Simulation summary

At the rev-vdW-DF2 level, SiH4 on the Si/Ti-terminated C54 TiSi2(131) surface (a < b < c setting) (remark: some starts fell apart, so it may be short-lived) shows a shortest bond from adsorbate Si to surface Ti of 2.67 Å, a shortest bond from adsorbate H to surface Ti of 1.85 Å and a longest Si-H bond length within the adsorbate of 1.67 Å.